First-principles data

BEEF-vdW run on CaCo2O3 (space group Cmmm, orthorhombic) (remark: doubtful: it includes the strain energy of another functional's geometry) finished: formation energy = -1.46 eV atom⁻¹